Formula, Case, Functional, Remark, Result
an isolated pair of neutral Ar and Te atoms, "lowest electronic state found, head-on collision, by centre-of-mass energy", scalar-relativistic ωB97M-V, not checked against measurements, distance of closest approach (at 1 eV) 2.564 Å; distance of closest approach (at 3 eV) 2.071 Å; distance of closest approach (at 10 eV) 1.737 Å; distance of closest approach (at 30 eV) 1.456 Å; distance of closest approach (at 100 eV) 1.143 Å; distance of closest approach (at 300 eV) 0.853 Å
free pair of neutral scandium and copper atoms, "lowest-energy state found, zero impact parameter, as a function of c.m. collision energy", scalar-relativistic r2SCAN, not checked against measurements, distance of closest approach (at 1 eV) 1.729 Å; distance of closest approach (at 3 eV) 1.605 Å; distance of closest approach (at 10 eV) 1.393 Å; distance of closest approach (at 30 eV) 1.177 Å; distance of closest approach (at 100 eV) 0.928 Å; distance of closest approach (at 300 eV) 0.708 Å
free pair of neutral barium and thallium atoms, "lowest-energy state found, zero impact parameter, as a function of c.m. collision energy", scalar-relativistic r2SCAN, "not checked against measurements; lacks spin-orbit coupling, which matters here", distance of closest approach (at 1 eV) 2.439 Å; distance of closest approach (at 3 eV) 2.263 Å; distance of closest approach (at 10 eV) 1.962 Å; distance of closest approach (at 30 eV) 1.653 Å; distance of closest approach (at 100 eV) 1.322 Å
free pair of neutral gallium and strontium atoms, "lowest-energy state found, zero impact parameter, as a function of c.m. collision energy", scalar-relativistic LDA, not checked against measurements, distance of closest approach (at 1 eV) 2.202 Å; distance of closest approach (at 3 eV) 1.998 Å; distance of closest approach (at 10 eV) 1.684 Å; distance of closest approach (at 30 eV) 1.382 Å; distance of closest approach (at 100 eV) 1.075 Å; distance of closest approach (at 300 eV) 0.825 Å